According to transition-state theory on ωB97M-V//r²SCAN+rVV10, the reaction PhSH → SPh* + H* (by S-H scission, opening one of the surface's Si-N bonds; PhSH = benzenethiol) on amorphous Si₃N₄ surface with 4.3 NH₂ nm⁻² and 4.3 NH nm⁻² (A = 1.16 nm², P = 10 Pa) (remark: r2SCAN+rVV10 missed its lab check on sticking probabilities; a lower path may exist; its edge-sharing tetrahedra may be unusually reactive; one patch of a glass that a learned potential made; the product can fall back, so it assumes a further step that takes 1 s; the slab has a lower form; with estimated vibrations) has a log10 of the net rate per site in s⁻¹ at 150 °C, for this reaction in the absence of competing ones of -7.1, a log10 of the net rate per site in s⁻¹ at 250 °C, for this reaction in the absence of competing ones of -8.5, a log10 of the net rate per site in s⁻¹ at 350 °C, for this reaction in the absence of competing ones of -9.4 and a log10 of the net rate per site in s⁻¹ at 450 °C, for this reaction in the absence of competing ones of -10.0.

At the transition-state theory on optB88-vdW//r²SCAN+rVV10 level, the reaction HfCp(NMe2)3 → C11H22HfN3* + H* (by C-H scission; HfCp(NMe2)3 = (cyclopentadienyl)tris(dimethylamido)hafnium) at a full inhibitor layer of thiophene (bound by thiophene → C4H4S*; 2.5 per nm²) on bare Ru(0001) (1.57 nm² cell, gas at 10 Pa) (remark: not checked against measurements; assumes that the H is carried off; with estimated vibrations) shows a log10 of the net rate per site in s⁻¹ at 150 °C, for this reaction in the absence of competing ones of -2.7, a log10 of the net rate per site in s⁻¹ at 250 °C, for this reaction in the absence of competing ones of -3.6 and a log10 of the net rate per site in s⁻¹ at 350 °C, for this reaction in the absence of competing ones of -4.1.

According to transition-state theory on r²SCAN+rVV10, the reaction Mo(CO)6 → Mo(CO)5* + CO on methylated amorphous SiO2 (a model of SiOCH), with 2.8 Si-CH3 and 1.4 OH per nm² (1.45 nm² cell, gas at 10 Pa) (remark: this method missed its lab check on sticking probabilities; one patch of a glass that a learned potential made; the slab may have a lower form) has a log10 of the net rate per site in s⁻¹ at 150 °C, for this reaction in the absence of competing ones of -9.5, a log10 of the net rate per site in s⁻¹ at 250 °C, for this reaction in the absence of competing ones of -7.6, a log10 of the net rate per site in s⁻¹ at 350 °C, for this reaction in the absence of competing ones of -6.2 and a log10 of the net rate per site in s⁻¹ at 450 °C, for this reaction in the absence of competing ones of -5.2.

At the transition-state theory on ωB97M-V//r²SCAN+rVV10 level, the reaction C5HF6O2* + H2 → Hhfac + H* at a full inhibitor layer of hexafluoroacetylacetone (enol) (bound by Hhfac + OH* → C5HO2F6* + H2O; 2.7 per nm²) on a-Al₂O₃ (7.2 OH/nm²) (A = 1.11 nm², P = 10 Pa) (remark: r2SCAN+rVV10 missed its lab check on layers' densities and losses; one patch of a glass that a learned potential made; the loss may only thin the layer; the slab has a lower form) shows a log10 of the net rate per site in s⁻¹ at 150 °C, for this reaction in the absence of competing ones of -20.3, a log10 of the net rate per site in s⁻¹ at 250 °C, for this reaction in the absence of competing ones of -15.8, a log10 of the net rate per site in s⁻¹ at 350 °C, for this reaction in the absence of competing ones of -12.8 and a log10 of the net rate per site in s⁻¹ at 450 °C, for this reaction in the absence of competing ones of -10.7.

At the transition-state theory on rev-vdW-DF2//r²SCAN+rVV10 level, the reaction C3H9OSi* + H2O → C3H10OSi + OH* at a full inhibitor layer of (diethylamino)trimethylsilane (bound by SiMe3(NEt2) + H* → SiC3H9* + C4H11N; 2.5 per nm²) on amorphous HfO2 with 6.7 OH per nm² (1.19 nm² cell, gas at 10 Pa) (remark: r2SCAN+rVV10 missed its lab check on layers' densities and losses; one patch of a glass that a learned potential made; the loss may only thin the layer) shows a log10 of the net rate per site in s⁻¹ at 150 °C, for this reaction in the absence of competing ones of -0.6, a log10 of the net rate per site in s⁻¹ at 250 °C, for this reaction in the absence of competing ones of -0.4, a log10 of the net rate per site in s⁻¹ at 350 °C, for this reaction in the absence of competing ones of -0.2 and a log10 of the net rate per site in s⁻¹ at 450 °C, for this reaction in the absence of competing ones of -0.1.

At the transition-state theory on optB88-vdW//r²SCAN+rVV10 level, the reaction Ru(cymene)(chd) → RuC16H20* + H* + H* (in which further bonds part too; Ru(cymene)(chd) = (1,3-cyclohexadiene)(p-cymene)ruthenium) on W(110) (clean surface) (A = 1.13 nm², P = 10 Pa) (remark: r2SCAN+rVV10 missed its lab check on sticking probabilities; crowded by its periodic images; from a constrained structure, not a true saddle; other bonds change too; the adsorbed molecule has a nearly broken bond; with estimated vibrations) shows a log10 of the net rate per site in s⁻¹ at 150 °C, for this reaction in the absence of competing ones of 3.9, a log10 of the net rate per site in s⁻¹ at 250 °C, for this reaction in the absence of competing ones of 4.1, a log10 of the net rate per site in s⁻¹ at 350 °C, for this reaction in the absence of competing ones of 4.1 and a log10 of the net rate per site in s⁻¹ at 450 °C, for this reaction in the absence of competing ones of 4.0.